Calculated properties

- slab model of the orthorhombic Pca21 HfO2 (001) surface (free-standing, 8 cation layers), polar axis c, with 2 × (O replaced by 2 F) on each face per 26 Å² cell, faces named by its polarization as cut: r²SCAN+rVV10 (remark: not checked against measurements; the film left that phase as it relaxed, and what it became depends on the search) spacing between cation layers 1 and 2 (counted from the polarization's positive face) 2.812 Å, spacing between cation layers 2 and 3 (counted from the polarization's positive face) 2.306 Å, spacing between cation layers 3 and 4 (counted from the polarization's positive face) 2.821 Å, spacing between cation layers 4 and 5 (counted from the polarization's positive face) 2.296 Å, spacing between cation layers 5 and 6 (counted from the polarization's positive face) 2.822 Å, spacing between cation layers 6 and 7 (counted from the polarization's positive face) 2.306 Å